Computed values

| compound | space group | system | theory | remark | result |
|---|---|---|---|---|---|
| MoReS$_{4}$ | Pm | - | vdW-DF-cx | - | electronic DOS in a window of about ±0.2 eV centered on the Fermi energy 0.475 states/eV per atom |
| S$_{2}$Se$_{2}$SnW | - | 2D sheet | GGA-PBE | doubtful | electronic DOS in a window of about ±0.4 eV centered on the Fermi energy 0.341 states/eV per atom |
| GaIn$_{3}$P$_{2}$Sb$_{2}$ | Fmm2 | - | PBE+D3(BJ) | - | formation energy from the elements -0.11 eV per atom |
| BiSSbTe$_{2}$ | - | 2D sheet | optB86b-vdW | - | ionization potential (IP) 5.27 eV |
| As$_{3}$Ga$_{4}$Sb | P$\bar{4}$3m | - | GGA-PBE | - | crystal density 5.138 g/cm^3; average nearest-neighbor distance 2.529 angstrom; cell parameter a 5.869 angstrom; average distance from Sb to its 4 nearest neighbors 2.624 angstrom; average distance from As to its 4 nearest neighbors 2.515 angstrom |
| Al2GaP2As | P3m1 | neutral Al vacancy (next to 4 P), 24-atom cell | PBE+D3(BJ) | doubtful: the moment doesn't fit the electron count, so bands are partly filled on this k-mesh | total spin magnetic moment of the cell 0.889 μ_B; largest on-site spin moment 0.103 μ_B |
| CdHgSTe | P2 | P-for-Te substitution (next to 2 Cd and 2 Hg), substitution level 1/6 | PBE+D4 | - | calculated largest eigenvalue gap in the neighborhood of the Fermi level 0.599 eV; calculated highest occupied to lowest unoccupied eigenvalue gap 0.000 eV |
| TiMo3N2 | Imm2 | (100) surface, 4.2 Å film | GGA-PBE | - | calculated band-gap energy 0.00 eV |